First-principles data

Task: estimate the r2SCAN result for Al₃GaPSb₃ [#6].
Answer: density 4.190 g/cm³, mean distance to the nearest neighbour 2.552 Å, lattice constant a 7.348 Å, lattice constant b 4.246 Å, lattice constant c 14.11 Å and β of the conventional cell 100.0 °

Task: estimate the r2SCAN result for Ba₃Mg₃Au₆Zn₂Cd [#5].
Answer: density 8.650 g/cm³, mean distance to the nearest neighbour 2.856 Å, lattice constant a 6.299 Å, lattice constant b 18.76 Å, lattice constant c 6.953 Å and β of the conventional cell 116.8 °

Q: What does HSE06 give for BaMnP₂O₇ [#2]?
A: The density is 4.092 g/cm³, the mean distance to the nearest neighbour is 1.678 Å, the lattice constant a is 5.465 Å, the lattice constant c is 7.610 Å and the mean distance from Mn to its 4 nearest neighbours is 2.116 Å.

Q: What does r2SCAN give for tin carbide [#12]?
A: The density is 6.463 g/cm³, the mean distance to the nearest neighbour is 1.856 Å, the lattice constant a is 10.29 Å, the lattice constant b is 3.500 Å, the lattice constant c is 7.563 Å and the β of the conventional cell is 99.52 °.

Task: estimate the r2SCAN+D3(BJ) result for Al₄TeSeS₂ [#8].
Answer: density 3.164 g/cm³, mean distance to the nearest neighbour 2.407 Å, lattice constant a 16.61 Å, lattice constant b 3.739 Å, lattice constant c 6.448 Å and β of the conventional cell 97.16 °

Q: What does HSE06 give for Cd₂HgZn₂S₅ [#8]?
A: The density is 5.123 g/cm³, the mean distance to the nearest neighbour is 2.410 Å, the lattice constant a is 13.41 Å, the lattice constant b is 4.017 Å, the lattice constant c is 9.894 Å and the β of the conventional cell is 119.4 °.

Q: What does HSE06 give for LuAlHF5 [I4mm]?
A: The density is 4.109 g/cm³, the mean distance to the nearest neighbour is 1.815 Å, the lattice constant a is 5.591 Å, the lattice constant c is 7.702 Å, the mean distance from F to its nearest neighbour is 1.814 Å and the mean distance from H to its nearest neighbour is 1.684 Å.

Q: What does HSE06 give for Ba₂SrCaS₄ [#65]?
A: The density is 3.745 g/cm³, the mean distance to the nearest neighbour is 3.058 Å, the lattice constant a is 8.733 Å, the lattice constant b is 12.34 Å, the lattice constant c is 4.368 Å and the mean distance from Sr to its 6 nearest neighbours is 3.137 Å.

Q: What does r2SCAN give for TaV₄S₈ [#12]?
A: The density is 4.572 g/cm³, the mean distance to the nearest neighbour is 2.374 Å, the lattice constant a is 11.13 Å, the lattice constant b is 7.086 Å, the lattice constant c is 8.039 Å and the β of the conventional cell is 132.7 °.

Task: estimate the r2SCAN result for Hf3ZrCo4Zn2 [C2].
Answer: density 10.81 g/cm³, mean distance to the nearest neighbour 2.447 Å, lattice constant a 6.556 Å, lattice constant b 7.330 Å, lattice constant c 6.554 Å and β of the conventional cell 104.3 °

Task: estimate the r2SCAN result for BaMnAlIn₂ [#123].
Answer: density 6.005 g/cm³, mean distance to the nearest neighbour 2.677 Å, mean distance from Al to its 2 nearest neighbours 2.404 Å and mean distance from In to its 2 nearest neighbours 2.540 Å

Q: What does r2SCAN give for Hf₃NbRh₁₂ [#229]?
A: The density is 13.03 g/cm³, the mean distance to the nearest neighbour is 2.743 Å, the lattice constant a is 7.803 Å, the mean distance from Nb to its 12 nearest neighbours is 2.740 Å and the mean distance from Hf to its 12 nearest neighbours is 2.765 Å.

Task: estimate the HSE06 result for Sr₃Zr₂PbO₉ [#164].
Answer: density 6.117 g/cm³, mean distance to the nearest neighbour 2.241 Å, lattice constant a 5.885 Å, lattice constant c 7.210 Å and mean distance from Sr to its 12 nearest neighbours 2.943 Å

Task: estimate the HSE06 result for HfTiPd₄O₁₂ [#12].
Answer: density 7.343 g/cm³, mean distance to the nearest neighbour 1.973 Å, lattice constant a 10.07 Å, lattice constant b 8.704 Å, lattice constant c 5.024 Å and β of the conventional cell 119.9 °

Q: What does r2SCAN give for BaIrAl₄ [#51]?
A: The density is 5.594 g/cm³, the mean distance to the nearest neighbour is 2.672 Å, the lattice constant a is 7.977 Å, the lattice constant b is 4.164 Å, the lattice constant c is 7.819 Å and the mean distance from Al to its 2 nearest neighbours is 2.567 Å.

Q: What does r2SCAN give for Mo₂TaNb₃Al₂C₆ [#6]?
A: The density is 7.910 g/cm³, the mean distance to the nearest neighbour is 2.126 Å, the lattice constant a is 5.383 Å, the lattice constant b is 3.107 Å, the lattice constant c is 9.922 Å and the β of the conventional cell is 100.4 °.